Crystal & System & Theory & Largest H-Si-N angle (at the central atom) [degrees] \\
\hline
gaseous SiH3(NSi2H6)⁺ & doublet, cation of: trisilylamine (TSA) & ωB97X-D3(BJ) & 106 \\